Calculations on the yttrium-vacancy pair (Y_Zr–v_O) in HfZrO4 (HZO) in #7 (O position, neighbour shell 1 Hf + 2 Zr averaging 2.11 Å, spin moment 1 μB at q = 0, 0 μB at q = -1, metastable at q = -1) with DFT-HSE06 (remark: the pair isn't bound at some charges; the host also self-traps holes; such energies were too low in their lab check) yield a vertical emission energy for recombination of a valence band hole with the defect in charge state -1 of 3.52 eV and a vertical optical transition energy for hole ionization at q = 0 of 5.30 eV.
Calculations on F on O's site next to Li on Zn's site in InGaZnO4 in P2/m (with its cations ordered, on the O site with 3 In + 1 Zn neighbours at a mean 2.12 Å, net spin 2 μB at charge +2 and 1 μB at charge +1) with HISS (remark: such values missed their lab check) yield a vertical PL energy, conduction band electron captured by the defect at q = +2 of 2.18 eV and a vertical optical transition energy for hole ionization at q = +2 of 1.86 eV.
Calculations on a vacancy of Hf next to interstitial H in monoclinic HfO2 in P21/c (net spin 1 μB at charge 0 and 0 μB at charge -1) with HISS (remark: the host also self-traps holes; such values missed their lab check) yield a vertical emission energy for recombination of a valence band hole with the defect in charge state -1 of 0.60 eV and a vertical optical transition energy for hole ionization at q = 0 of 3.96 eV.
Calculations on vanadium (V, which isn't a vacancy) on B's site in BN in F-43m (net spin 2 μB at charge 0 and 3 μB at charge -1) with DD-r2SCAN (remark: such values missed their lab check) yield a vertical PL energy, conduction band electron captured by the defect at q = 0 of 0.27 eV, a vertical photoionization energy for electron emission from charge state -1 of 1.36 eV, a vertical emission energy for recombination of a valence band hole with the defect in charge state -1 of 5.32 eV and a vertical optical transition energy for hole ionization at q = 0 of 6.40 eV.